Simulation summary

the Cp loss from adsorbed molybdenocene dihydride, MoH2Cp2* → MoH2(Cp)* + (Cp)*, on H-precovered Mo(321) (10.8 H per nm²) (1.67 nm² cell) was studied in rev-vdW-DF2, where its TS Mo···C distance (bond cleavage) equals 2.76 Å, its magnitude of the TS imaginary frequency with the slab atoms held fixed equals 42 1/cm, its net QTAIM charge on the adsorbate in the transition state equals -1.27 e and its zero-point vibrational energy correction to the forward reaction barrier equals 0.00 eV. the reaction MoH2Cp2* → MoH2(Cp)* + (Cp)* on Si-terminated tetragonal MoSi2(112) precovered with 19.4 Mo per nm² (1.65 nm² cell) was studied in rev-vdW-DF2 (remark: the surface itself rearranges; DFT didn't follow the whole path), where its TS Mo···C distance (bond cleavage) equals 2.90 Å, its magnitude of the TS imaginary frequency with the slab atoms held fixed equals 97 1/cm, its net QTAIM charge on the adsorbate in the transition state equals -1.96 e and its zero-point vibrational energy correction to the forward reaction barrier equals -0.05 eV.